## ZnLiP (P6₃mc)
GGA-PBEsol results
net magnetic moment μ: 0.00 μB/atom